First-principles data

With HSE, we obtain for tetragonal Ir2PtPd (space group P4/mmm) an elastic Debye temperature of 370.9 K.